Computed values

compound & symmetry & functional & result \\
\hline
monoclinic Ti$_8$Rb$_3$O$_{17}$ & Cm, No. 8 & r2SCAN meta-GGA & calculated minimum direct band gap 0.11 eV \\
tetragonal CuZrGe$_2$ & P4/nmm, No. 129 & r2SCAN meta-GGA & volume 16.5 A^3/atom \\
monoclinic MgCu$_2$SiTe$_3$S(001) surface & Cm, No. 8 & r2SCAN+rVV10 & specific surface energy 0.46 J m-2 \\
CsSc4SnO2Te2 & Amm2 & r2SCAN meta-GGA & E$_{form}$ -1.95 eV per atom \\
LaPrNi8Ru2 & Pmmm & r2SCAN meta-GGA & volume 14.8 A^3/atom \\
pyroxene-type GaBiO$_3$ & - & HSE06 hybrid DFT & calculated minimum direct band gap 3.15 eV; calculated E$_g$ (with SOC) 2.88 eV \\
triclinic Al$_7$GaLa$_7$PbO$_{24}$(10$\bar{1}$) surface & P1, No. 1 & r2SCAN meta-GGA & specific surface energy 1.50 J m-2 \\
monoclinic Ca$_3$GeSe$_3$S & P2$_1$, No. 4 & r2SCAN+rVV10 & calculated band-gap energy 1.33 eV \\